HSE06 predicts that Ti2V2CN3 (Pm, #6) has a DOS within ~0.2 eV of E_F of 0.217 states/eV per atom.
HSE06 predicts that Nb8Ag (I4/mmm, #139) (-1% biaxial strain in the (001) plane) has a DOS within ~0.2 eV of E_F of 0.759 states/eV per atom, an E_strain of 2.685 meV atom⁻¹ and a half-trace of the in-plane stress tensor (compression negative) of -2.493 GPa.
HSE06 predicts that Pt3Cu2 (R-3m, #166) (remark: doubtful: the average over energy may be far from the value at the Fermi level itself, and can even change the other way) has a DOS within ~0.2 eV of E_F of 0.468 states/eV per atom.
r2SCAN gives RuCu3Al4 (P4/mmm, #123) a DOS within ~0.2 eV of E_F of 0.244 states/eV per atom.
LDA predicts that WMo2 (Cmme, #67) has a DOS within ~0.2 eV of E_F of 0.590 states/eV per atom.
HSE06 gives Ti3Mo3Ge2Si (P-62m, #189) (+1% uniaxial strain along [0001]) a DOS within ~0.2 eV of E_F of 0.557 states/eV per atom, an E_strain of 1.029 meV atom⁻¹ and a σ (uniaxial, tension positive) of 2.258 GPa.
AM05 predicts that La2AuAl7 (P-4m2, #115) has a DOS within ~0.2 eV of E_F of 0.285 states/eV per atom.
r2SCAN predicts that YHf2N3 (I4/mmm, #139) has a DOS within ~0.2 eV of E_F of 0.232 states/eV per atom.
r2SCAN+D3(BJ) gives Ta2ZnC (R-3m, #166) a DOS within ~0.2 eV of E_F of 0.241 states/eV per atom and an average Fermi velocity of 4.148 10⁵ m/s.
LDA gives WRh5 (P-62m, #189) a DOS within ~0.2 eV of E_F of 1.061 states/eV per atom.
PBEsol predicts that RbLiZnF6 (P312, #149) (+1.5% uniaxial strain along [0001]) (remark: doubtful: the average over energy may be far from the value at the Fermi level itself, and can even change the other way) has a DOS within ~0.2 eV of E_F of 1.233 states/eV per atom.
LDA predicts that CoCuPd8 (Cmmm, #65) (at 3 GPa) has a DOS within ~0.2 eV of E_F of 1.674 states/eV per atom, an electron spin polarization in an energy window around E_F of -34.12 % and a maximum local spin moment of 2.011 μ_B.